DFT results

Q: What does r2SCAN+U+rVV10 give for NaTlNiCl6 [P-31c]?
A: The formation energy from the elements is -1.2 eV/atom.